First-principles data

InAlSe2 in P-1, (100) surface, 14.8 Å film by HSE06 => electron affinity 3.7 eV